We ran r2SCAN+SOC on a neutral hydrogen interstitial in IrMo [R-3m] (supercell of 32 atoms) and found that its N(E) within ~0.4 eV of E_F is 0.763 states/eV per atom.

When a substitutional iron impurity at the nickel site in CuNiTiZn [P4mm] (dopant: Fe, 25%) is calculated with MS2, the N(E) within ~0.4 eV of E_F is 0.713 states/eV per atom.

We ran DFT (PBE) on ZrNbN2 [P-3m1] and found that its N(E) within ~0.4 eV of E_F is 0.316 states/eV per atom.

When Sb substituting for Si (site 3 of 4) in LaTi3Si4 [Pm] (6.25% Sb) is calculated with MS2, the N(E) within ~0.4 eV of E_F is 0.584 states/eV per atom.

When the neutral molybdenum vacancy (site 2 of 2) in molybdenum monoarsenide (MoAs) [P6_3/mmc] (supercell of 32 atoms) is calculated with revTPSS, the N(E) within ~0.4 eV of E_F is 0.486 states/eV per atom.

When the neutral gold vacancy in AuCu3Sn4 [P2/m] (supercell of 32 atoms) is calculated with r2SCAN meta-GGA, the N(E) within ~0.4 eV of E_F is 0.331 states/eV per atom.

We ran r2SCAN+rVV10 on a substitutional copper impurity at the rhodium site in Al4RhRu3 [Im-3m] (site fraction 1/4) and found that its N(E) within ~0.4 eV of E_F is 0.595 states/eV per atom.

We ran DFT (PBEsol) on a substitutional carbon impurity at the nitrogen site in triiron nitride (Fe3N) [P6_322] (dopant: C, 16.7%) and found that its N(E) within ~0.4 eV of E_F is 0.911 states/eV per atom, its spin polarization around the Fermi energy is -33.54 %, its net spin magnetic moment per cell is 34.43 μB and its maximum local spin moment is 1.960 μB.

When CN2Nb6 [P-31m] is calculated with WC, the N(E) within ~0.4 eV of E_F is 0.382 states/eV per atom.

We ran DFT-LDA on a substitutional vanadium impurity at the tantalum site in B1 tantalum monocarbide (site fraction 1/16) and found that its N(E) within ~0.4 eV of E_F is 0.338 states/eV per atom.

When the neutral niobium vacancy (site 2 of 3) in Hf2N6Nb3W [P3m1] (supercell of 48 atoms) is calculated with DFT (PBE), the N(E) within ~0.4 eV of E_F is 0.361 states/eV per atom.

When a substitutional zinc impurity at the aluminum site in AlRhTh [P-62m] (dopant: Zn, 16.7%) is calculated with r2SCAN+SOC, the N(E) within ~0.4 eV of E_F is 0.633 states/eV per atom.

When the neutral tungsten vacancy in O4TaW [Cmmm] (supercell of 24 atoms) is calculated with r2SCAN meta-GGA, the N(E) within ~0.4 eV of E_F is 0.259 states/eV per atom.

When CGeSiSn [R3m] is calculated with WC, the N(E) within ~0.4 eV of E_F is 0.058 states/eV per atom.

We ran rev-vdW-DF2 on the neutral tellurium vacancy (site 8 of 8) in Mo2Te8TiW [P3m1] (supercell of 36 atoms) and found that its N(E) within ~0.4 eV of E_F is 0.409 states/eV per atom.

When Cd substituting for Al (site 2 of 2) in Al4Zr2C5 [R-3m] (25% Cd) is calculated with r2SCAN meta-GGA, the N(E) within ~0.4 eV of E_F is 0.330 states/eV per atom.

When neutral cobalt on the nickel site in CoNiSi4 [R-3m] (supercell of 24 atoms) is calculated with r2SCAN meta-GGA, the N(E) within ~0.4 eV of E_F is 0.216 states/eV per atom.

We ran rVV10 on the neutral titanium vacancy in MnSe3Ti [P1] (supercell of 30 atoms) and found that its N(E) within ~0.4 eV of E_F is 0.523 states/eV per atom, its spin polarization around the Fermi energy is -3.03 %, its net spin magnetic moment per cell is 0.726 μB and its maximum local spin moment is 3.601 μB.

We ran DFT (PBE) on Ru substituting for Co in B2 CoFe [Pm-3m] (12.5% Ru) and found that its N(E) within ~0.4 eV of E_F is 0.755 states/eV per atom, its spin polarization around the Fermi energy is -42.69 %, its net spin magnetic moment per cell is 35.63 μB and its maximum local spin moment is 2.815 μB.

When Sr2HfRuO6 [I4/m] is calculated with DFT (PBE), the N(E) within ~0.4 eV of E_F is 0.290 states/eV per atom, the spin polarization around the Fermi energy is -73.37 % and the maximum local spin moment is 1.401 μB.

We ran DFT-LDA on Al3CdMg3 [Cm] and found that its N(E) within ~0.4 eV of E_F is 0.374 states/eV per atom and its energy relative to the composition-weighted average of Mg3Al4 and Mg3Cd4 in their C2/m forms is 11.73 meV per atom.

We ran DFT (PBE) on fcc titanium and found that its N(E) within ~0.4 eV of E_F is 1.620 states/eV per atom.

When Ni5Zr [F-43m] is calculated with r2SCAN meta-GGA (remark: doubtful), the N(E) within ~0.4 eV of E_F is 0.975 states/eV per atom.

When a neutral Mg vacancy in MgAl2 [P-3m1] (27-atom cell) is calculated with DFT-LDA, the N(E) within ~0.4 eV of E_F is 0.387 states/eV per atom.

We ran LAK on a substitutional scandium impurity at the lutetium site in B2 IrLu (dopant: Sc, 25%) (remark: doubtful) and found that its N(E) within ~0.4 eV of E_F is 0.367 states/eV per atom.

When HfZr3Al4N8 [P-3m1] is calculated with DFT (PBE), the N(E) within ~0.4 eV of E_F is 0.240 states/eV per atom and the energy relative to the composition-weighted average of ZrAlN2 and HfAlN2 in their P-3m1 forms is -1.426 meV per atom.

When CGeSi2 [R3m] is calculated with rSCAN, the N(E) within ~0.4 eV of E_F is 0.079 states/eV per atom.

When neutral boron on the arsenic site (site 2 of 2) in As2B5N3 [R3m] (supercell of 40 atoms) is calculated with GFN1-xTB (tight binding), the N(E) within ~0.4 eV of E_F is 0.059 states/eV per atom.

When a neutral Cu vacancy in CuS2 [Pa-3] (24-atom cell) is calculated with DFT-LDA, the N(E) within ~0.4 eV of E_F is 0.490 states/eV per atom.

When a substitutional antimony impurity at the sulfur site in FeO3SSc2 [P-6m2] (site fraction 1/4) is calculated with DFT (PBE), the N(E) within ~0.4 eV of E_F is 0.247 states/eV per atom, the spin polarization around the Fermi energy is -46.54 %, the net spin magnetic moment per cell is 15.45 μB and the maximum local spin moment is 3.634 μB.

When FeMnO8Ta2 [Cm] is calculated with LAK (remark: doubtful), the N(E) within ~0.4 eV of E_F is 0.197 states/eV per atom and the spin polarization around the Fermi energy is -10.76 %.

We ran vdW-DF on a substitutional tungsten impurity at the molybdenum site in cubic GaMo4S8 (site fraction 1/8) (remark: doubtful) and found that its N(E) within ~0.4 eV of E_F is 0.368 states/eV per atom and its spin polarization around the Fermi energy is -23.11 %.